a foordite tin niobate(001) slab (film thickness 5.6 Å) was studied in DFT-HSE06 (remark: doubtful: the cells may differ in a second way, such as a distortion that only some of them made, so their differences needn't come from the stated change), where its surface energy equals 0.32 J/m².